First-principles data

Formula & Space group & System & Method & Remark & Result \\
\hline
GaAl$_{3}$As$_{4}$ & P$\bar{4}$3m, #215 & - & r²SCAN & - & volume 22.9 Å³/atom \\
Fe$_{8}$Co & I4/mmm, #139 & (110) slab & RPBE & - & adsorption energy of O by RPBE -0.688 eV \\
Hf3NbO & Pm-3m & - & r2SCAN+rVV10 & - & calculated band gap 0.00 eV \\
MnP-type nickel monosilicide & Pnma, #62 & (011) slab & the study of adsorption in the RPA (on RPBE's orbitals and structures) & - & energy of CO on one atom less that at its best other site, in the RPA -0.34 eV; energy of H on one atom less that at its best other site, in the RPA -0.67 eV \\
L21 Fe$_{2}$CrAl & - & - & r²SCAN & - & root-mean-square Fermi velocity 3.17 10⁵ m/s; plasma frequency along a 3.45 eV; plasma frequency along b 3.45 eV; plasma frequency along c 3.45 eV \\
silicon oxide phosphate & R$\bar{3}$, #148 & (10$\bar{1}$0) slab & r²SCAN & perhaps lowered by a distortion & surface energy 1.28 J/m2 \\
Zr2Nb2C3 & C2/m & (31-1) surface & PET-MAD, on structures that it relaxed and DFT didn't & on (31−1), O nearest to Nb and Zr, H to Zr & barrier to splitting adsorbed H2O by a learned potential, which relaxed the structures 0.25 eV; transition-state energy for splitting H2O by a learned potential, which relaxed the structures -0.65 eV \\
Na$_{2}$AgAs$_{2}$ & C2/m, #12 & - & r²SCAN & - & energy of the cheapest swap of two unlike atoms 0.86 eV \\